Formula; Case; Theory; Remark; ΔE‡ (forward) [eV]; Reverse activation energy [eV]; Energy change of the reaction (products minus reactants) [eV]
a regular C-O bond near the interface of SiO2 on 4H-SiC(1-100); 0.4 Å into the amorphous SiO2 from interface 1, total charge 0, reaction: C-O + H2 → C-H + H-O; r2SCAN+rVV10; "one path at one site in one model; may include a change elsewhere in the stack; not checked against measurements"; 2.39; 3.94; -1.56